Calculated properties

amorphous Zr63Zn37 oxide / r2SCAN+rVV10 (remark: a learned potential made the glass) / Cahill-Pohl minimum thermal conductivity at 300 K 1.1 W/(m K) / Cahill-Pohl minimum thermal conductivity at high temperature 1.2 W/(m K) / longitudinal speed of sound 5.84 km/s / transverse speed of sound 3.00 km/s
Hf₀.₇₃Al₀.₂₇O₁.₈₇ glass / r2SCAN+rVV10 (remark: a learned potential made the glass; this method failed its lab check; its conductivities tend to be low) / Allen-Feldman thermal conductivity (600 K) 0.998 W/(m K)
Hf₀.₇₅Sr₀.₂₅O₁.₇₅ glass / r2SCAN+rVV10 (remark: a learned potential made the glass; this method failed its lab check; its conductivities tend to be low) / Allen-Feldman thermal conductivity at 300 K 0.747 W/(m K) / thermal diffusivity at 300 K 0.315 mm²/s
S₀.₆₂Si₀.₂₃Te₀.₁Sb₀.₀₅ glass / r2SCAN with HSE06's shift (remark: a learned potential made the glass; this method failed a lab check: Tauc gap, between like materials) / computed Tauc gap 1.723 eV